We ran rev-vdW-DF2 on the band of the Hf-O stretch of OH bonded to Hf (the highest in wavenumber of 3 such; one mode per cell) at the reacting site before the step Hf-O-H* + AlMe3 → Hf-O-AlMe2* + CH4 (earlier: HfCl4 binds at O-H and loses Cl as HCl, then H2O replaces the grafted group's Cl with OH, releasing HCl (three times)) on hydroxylated α-cristobalite SiO2(101) (single silanols, 4.9 OH/nm²) (simulation cell of 1.6 nm²) (remark: such values missed their lab check in r2SCAN+rVV10; less sure, as it couples to atoms that were held) and found that its harmonic normal-mode frequency is 684 1/cm.

When the band of the symmetric C-H stretch of CH3 bonded to Al (one mode per cell) at the reacting site after the step AlMe2(OiPr) → AlMe(OiPr)* + Me* on pristine Mo(110) (simulation cell of 1.1 nm²) is calculated with DFT (PBEsol) (remark: such values missed their lab check in r2SCAN+rVV10; the product may have lower forms), the harmonic normal-mode frequency is 2936 1/cm.

When the band of the symmetric C-H stretch of CH3 bonded to C (one mode per cell) at the reacting site after the step Ru(EtCp)2 → C14H17Ru* + H* (Ru(EtCp)2 dissociates at a C-H bond of an ethyl's CH3) on Ir(111), with a quarter layer of O in fcc hollows (2×2) (simulation cell of 1.0 nm²) is calculated with DFT (PBEsol) (remark: such values missed their lab check in r2SCAN+rVV10; the product may have lower forms), the harmonic normal-mode frequency is 2945 1/cm.

We ran rev-vdW-DF2 on the band of the umbrella of CH3 bonded to Si (2 modes per cell) at the reacting site after the step SiMe3(NMe2) → SiMe3* + NMe2* on bare beta-Si3N4 (0001) (simulation cell of 1.5 nm²) (remark: such values missed their lab check in r2SCAN+rVV10; the product may have lower forms) and found that its harmonic vibrational frequency (intensity-weighted average) is 1244 1/cm.

When the band of the Ga-O stretch of O bonded to Ga and Mo (mixed with the Mo-O stretch of O bonded to Ga and Mo; one mode per cell) at the reacting site before the step O-MoO2Cl* + H2O → O-MoO2(OH)* + HCl (earlier: MoO2Cl2 binds at O-H and loses Cl as HCl) on amorphous InGaZnO4 with 6.9 OH/nm² (simulation cell of 1.2 nm²) is calculated with rev-vdW-DF2 (remark: such values missed their lab check in r2SCAN+rVV10; one small patch, and a learned potential made the glass; less sure, as it couples to atoms that were held), the harmonic normal-mode frequency is 463 1/cm.

When the band of the antisymmetric N-C stretch of CH3 bonded to N (mixed with the bend of CH bonded to two C and Hf; rock of CH3 bonded to N; the 3rd highest in wavenumber of 3 such; one mode per cell) at the reacting site after the step HfCp(NMe2)3 → Hf(C5H5)(NMe2)2* + NMe2* on bare buckled-dimer Si(100)-p(2×2) surface (simulation cell of 1.2 nm²) is calculated with r²SCAN+rVV10 (remark: the product may have lower forms), the harmonic normal-mode frequency is 1031 1/cm.

We ran rev-vdW-DF2 on the band of the Ru-C stretch of CH bonded to two C and Ru (mixed with the skeletal bend at CH bonded to two C and Ru; one mode per cell) at the reacting site before the step C5H5* → C5H4* + H* (earlier: Cp is adsorbed alone) on bare Ru(0001) (1.0 nm² cell) (remark: such values missed their lab check in r2SCAN+rVV10) and found that its harmonic normal-mode frequency is 383 1/cm.

When the N interstitial in zinc-blende gallium arsenide (charge -1, Cs symmetry, local vibrational mode: the highest of 3) is calculated with DFT (r2SCAN), the mode frequency (harmonic) is 810 1/cm, the harmonic mode frequency ω (64-site supercell, Brillouin zone sampled at one point) is 818 1/cm and the ν̃_harm (¹⁴N → ¹⁵N at the defect's N) is 785 1/cm.

We ran r²SCAN+rVV10 on the band of the rock of CH3 bonded to N (the 2nd highest in wavenumber of 3 such; one mode per cell) at the reacting site after the step SiMe2(NMe2)2 → SiMe2(NMe2)* + NMe2* on clean monoclinic HfO2(-111) surface (simulation cell of 1.3 nm²) (remark: such values missed their lab check in r2SCAN+rVV10; the product may have lower forms) and found that its harmonic normal-mode frequency is 1177 1/cm and its harmonic frequency with H replaced by D is 958 1/cm.

When the complex formed by the O self-interstitial and the O self-interstitial in hexagonal lanthana (charge -2, at a 6-fold site of O, C1 symmetry, local vibrational mode: the highest of 6, mainly a stretch of O-O) is calculated with RPBE at r²SCAN's lattice (remark: its lab check passed, but had no case like this), the harmonic mode frequency ω (70-site supercell, Brillouin zone sampled at one point) is 875 1/cm.